Simulation summary

Nb2CP MAX phase, Ta_Nb, 1 in 16 | rSCAN (remark: doubtful: it includes the strain energy of another functional's geometry) | ΔE_sub: -0.02 eV
rutile iridium oxide, Ta_Ir, 1 in 8 | PET-OMAD-S (machine-learned potential) | ΔE_sub: -5.88 eV
rhombohedral ordered Mg0.4Zn0.6Te [R3m], P_Te (site 4 of 5), 1 in 20 | GGA-PBEsol | ΔE_sub: 1.64 eV
trigonal Mg3SbBi [P3m1], Li_Mg (next to 3 Bi and 3 Sb), under -0.8% of biaxial strain in the (0001) plane, 1 in 18 | PET-MAD-S 1.6 (machine-learned potential) | ΔE_sub: -0.36 eV
TaCd3 [P4/mmm], Ti substituting for Ta, under +0.5% of biaxial strain in the (001) plane, 1 in 8 | PET-OMat-S (machine-learned potential) | ΔE_sub: -1.15 eV
trigonal titanium aluminide [P-3m1], vanadium on the Ti site, 1 in 18 | r2SCAN meta-GGA (remark: doubtful: it includes the strain energy of another functional's geometry) | ΔE_sub: 0.52 eV
monoclinic ordered Ge0.4Si0.6 [Cm], Al_Si (site 4 of 6), 1 in 18 | PBE+rVV10L (remark: doubtful: it includes the strain energy of another functional's geometry) | ΔE_sub: 0.58 eV
orthorhombic ordered SnS1.5Te0.5 [Ima2], N_S (site 1 of 2), 1 in 12 | PBE+D3 (remark: doubtful: it includes the strain energy of another functional's geometry) | ΔE_sub: 2.23 eV